Computed values

1. Cs2 P2 Si1 in Ibam, no. 72: HSE theoretical smallest direct gap 2.36 eV
2. Ba2 K2 Te3 in P4/nmm, no. 129: HSE theoretical smallest direct gap 2.46 eV